According to RPBE, Co substituting for Si at the tetragonal WSi2(110)/Ti-terminated TiN(111) coincidence interface (one solute atom per 0.71 nm², with TiN strained 1.2% and 0.4% to fit a 4:9 surface-cell match at 0.2° rotation) (remark: not checked against measurements; an idealized interface, with no sites tried inside the TiN) has an impurity segregation energy at the most favourable site with respect to a substitutional lattice site in bulk WSi2 (negative = exothermic) of -0.78 eV. At the r2SCAN level, Ta replacing Si at the (114)[1-10] STGB in C11b WSi2 (solute concentration at the boundary of 1 atom/0.82 nm²) (remark: not checked against measurements) shows an impurity segregation energy at the most favourable site with respect to a substitutional lattice site in bulk WSi2 (negative = exothermic) of -2.12 eV. According to RPBE, Ti substituting for W at the coincidence interface of tetragonal WSi2(110) with Ta-terminated WC-type TaN(0001) (one solute atom per 0.71 nm², with TaN strained 3.1% and 2.3% to fit a 4:9 surface-cell match at 0.2° rotation) (remark: not checked against measurements; an idealized interface, with no sites tried inside the TaN) has an impurity segregation energy at the most favourable site with respect to a substitutional lattice site in bulk WSi2 (negative = exothermic) of -0.07 eV.